Calculations on ilmenite-type LiNbO3 [R-3, no. 148] (biaxially strained by +1.2% in the (0001) plane) with PBEsol yield a lowest optical phonon at the zone centre (negative if imaginary) of 166.5 cm⁻¹.
With PBEsol, we obtain for gray antimony (Sb) (+6.75% [0001]/[1-100] shear strain) a lowest optical phonon at the zone centre (negative if imaginary) of 61.85 cm⁻¹.
Calculations on Hf2ZrNbN4 [Cmmm, no. 65] with PET-OMAD-S (machine-learned potential) yield a lowest optical phonon at the zone centre (negative if imaginary) of 61.73 cm⁻¹.
With GFN1-xTB (tight binding), we obtain for InGaN2 [P-4m2] (-3% biaxial strain in the (001) plane, other dimensions held) a lowest optical phonon at the zone centre (negative if imaginary) of 98.97 cm⁻¹.
Calculations on MnFe2Co2 [Imm2] with MEAM (force field) yield a lowest optical phonon at the zone centre (negative if imaginary) of 85.55 cm⁻¹.
Calculations on SrAs2O6 [P-31m] (at 2 GPa) with LDA yield a lowest optical phonon at the zone centre (negative if imaginary) of 141.3 cm⁻¹.
With Tersoff (force field), we obtain for hexagonal-diamond Ge (+2% axial strain in the [11-20] direction) a lowest optical phonon at the zone centre (negative if imaginary) of 108.4 cm⁻¹.
With PET-OMat-S (machine-learned potential), we obtain for BaAl4 [I4/mmm, no. 139] a lowest optical phonon at the zone centre (negative if imaginary) of 78.97 cm⁻¹.
Calculations on 3R-CuRhO2 with PBEsol yield a lowest optical phonon at the zone centre (negative if imaginary) of 135.9 cm⁻¹.
With PBEsol, we obtain for delafossite CuInO2 (biaxially strained by +1% in the (10-10) plane) a lowest optical phonon at the zone centre (negative if imaginary) of 125.1 cm⁻¹.
Calculations on AlIn3P4 [P-43m, no. 215] with r2SCAN yield a lowest optical phonon at the zone centre (negative if imaginary) of 70.14 cm⁻¹.
Calculations on Au4N3Cl3 [C2, no. 5] with PET-OMat-S (machine-learned potential) yield a lowest optical phonon at the zone centre (negative if imaginary) of 61.33 cm⁻¹.
With GFN1-xTB (tight binding), we obtain for SnSi3 [Fmm2] (+3.6% shear strain between [100] and [001]) a lowest optical phonon at the zone centre (negative if imaginary) of 75.86 cm⁻¹.
Calculations on In2AlGaSe6 [P-6m2, no. 187] with SevenNet-0 (machine-learned potential) yield a lowest optical phonon at the zone centre (negative if imaginary) of -76.99 cm⁻¹.
With PBE, we obtain for ZrGeO4 [Cmmm, no. 65] (remark: doubtful) a lowest optical phonon at the zone centre (negative if imaginary) of 132.0 cm⁻¹, a mean electronic relative permittivity of 4.968 and a long-wavelength refractive index (mean over directions) of 2.229.
Calculations on Na2HfMoO6 [R3] with PET-OMAD-S (machine-learned potential) yield a lowest optical phonon at the zone centre (negative if imaginary) of 73.66 cm⁻¹.
Calculations on TiSi3O8 [C2/m, no. 12] with PBEsol yield a lowest optical phonon at the zone centre (negative if imaginary) of 123.8 cm⁻¹, a mean electronic relative permittivity of 4.585 and a long-wavelength refractive index (mean over directions) of 2.141.
With PET-OMat-S (machine-learned potential), we obtain for VTa3Si4 [Pmmm, no. 47] a lowest optical phonon at the zone centre (negative if imaginary) of -84.04 cm⁻¹.
Calculations on HfWN2 [P-6m2] with PET-OMAD-S (machine-learned potential) yield a lowest optical phonon at the zone centre (negative if imaginary) of 109.5 cm⁻¹.
Calculations on SrHfO3 [Imma] (-1% uniaxial strain along [100]) with PBEsol yield a lowest optical phonon at the zone centre (negative if imaginary) of 78.44 cm⁻¹, a mean electronic relative permittivity of 4.438 and a long-wavelength refractive index (mean over directions) of 2.107.
Calculations on LaFeSi [P4/nmm] with MACE-MPA-0 (machine-learned potential) yield a lowest optical phonon at the zone centre (negative if imaginary) of 83.50 cm⁻¹.
With PET-OMat-S (machine-learned potential), we obtain for Na2Cd2CTe [Pmm2, no. 25] a lowest optical phonon at the zone centre (negative if imaginary) of -35.41 cm⁻¹.
With PET-OMat-S (machine-learned potential), we obtain for TaRu [P4/mmm, no. 123] a lowest optical phonon at the zone centre (negative if imaginary) of 142.2 cm⁻¹.
With PET-OMat-S (machine-learned potential), we obtain for SiGe [P6_3mc, no. 186] (biaxially strained by -4.5% in the (0001) plane) a lowest optical phonon at the zone centre (negative if imaginary) of 51.20 cm⁻¹.
With PBEsol, we obtain for C [Fd-3m, no. 227] (biaxially strained by -2% in the (001) plane) a lowest optical phonon at the zone centre (negative if imaginary) of 1342 cm⁻¹.
With Stillinger-Weber (force field), we obtain for wurtzite CdTe [P6_3mc, no. 186] a lowest optical phonon at the zone centre (negative if imaginary) of 53.41 cm⁻¹.
Calculations on ZrSi2C3 [P3m1] with PET-MAD-S 1.6 (machine-learned potential) yield a lowest optical phonon at the zone centre (negative if imaginary) of 34.71 cm⁻¹.
Calculations on GeGa2Te4 [I-4m2, no. 119] (same cell size and shape as GeSc2Te4) with PBEsol yield a lowest optical phonon at the zone centre (negative if imaginary) of -51.12 cm⁻¹.
Calculations on Ga4PAs3 [P-43m] (on the lattice of In4PAs3) with PBEsol yield a lowest optical phonon at the zone centre (negative if imaginary) of 83.78 cm⁻¹.
As measured, SiO2 (amorphous) has an electronic permittivity of 2.13. As measured, SiO2 (amorphous, fused silica) has a refractive index of 1.55 (at 200 nm). As measured, SiO2 (quartz, P3121) has a size of the birefringence of 0.009 (approximate value). Calculations on fluorite-type SiO2 with LDA yield a lowest optical phonon at the zone centre (negative if imaginary) of 297.7 cm⁻¹, a mean electronic relative permittivity of 4.244, a long-wavelength refractive index (mean over directions) of 2.060 and a birefringence (extraordinary less ordinary index) of 0.000.
Calculations on HfSiO4 [C2/m, no. 12] with PET-OMat-S (machine-learned potential) yield a lowest optical phonon at the zone centre (negative if imaginary) of -72.99 cm⁻¹.
Calculations on SrLaZnSbO6 [F-43m, no. 216] with PBEsol yield a lowest optical phonon at the zone centre (negative if imaginary) of -218.5 cm⁻¹.